r2SCAN shifted to the HSE06 gap+SOC predicts that cubic Rb2KIrH6 in Fm-3m, #225 has an onset of direct absorption at 10 per μm of 5.62 eV, a direct absorption at 589 nm of 0.00 per μm and an efficiency of an ideal solar cell 0.5 μm thick by direct absorption of 0.0 %.

r2SCAN+rVV10 gives tetragonal La4CuAu2Sb8 in I-42m, #121 a reflectance (450 nm) of 48 %, a reflectance (550 nm) of 47 %, a reflectance (633 nm) of 43 % and a reflectance (650 nm) of 42 %.